Calculated properties

When nickel on the aluminum site in 2H-AlN (charge -1, spin 1, about Cs symmetry, nucleus: Al with 4 N at 1.83 to 1.91 Å, 3.13 Å from the atom with the most spin, mean of 2 alike) is calculated with DD-PBE0 on HSE06 geometries, the ²⁷Al CQ is -5.02 MHz and the local spin population from Voronoi analysis is 0.000 electrons.